First-principles data

Formula  Symmetry  Theory  Result
Ra2AcOsO6  Fm-3m  r²SCAN shifted to the HSE06 gap  zero-frequency electronic refractive index 2.17; optical permittivity ε_opt 4.72; refractive index at 589 nm 2.29; threshold energy for direct absorption of 1 per micrometer 2.85 eV; computed energy difference ΔE (absorption onset minus band gap) 0.72 eV; threshold energy for direct absorption of 10 per micrometer 2.93 eV
NdTiO3  Pnma  r²SCAN+U shifted to the HSE06 gap  zero-frequency electronic refractive index 2.25; optical permittivity ε_opt 5.07; refractive index at 589 nm 2.48; long-wavelength refractive-index anisotropy 0.063; Δn at 589 nm 0.181; threshold energy for direct absorption of 1 per micrometer 2.29 eV
2H-LiTaSe2  -  r²SCAN shifted to the HSE06 gap  zero-frequency electronic refractive index 3.39; optical permittivity ε_opt 11.5; refractive index at 589 nm 4.39; long-wavelength refractive-index anisotropy 0.684; Δn at 589 nm 1.520; threshold energy for direct absorption of 1 per micrometer 1.81 eV
BiBO3  P2_1/c, monoclinic  r²SCAN shifted to the HSE06 gap  zero-frequency electronic refractive index 2.02; optical permittivity ε_opt 4.10; refractive index at 589 nm 2.08; long-wavelength refractive-index anisotropy 0.080; Δn at 589 nm 0.086; V-number 28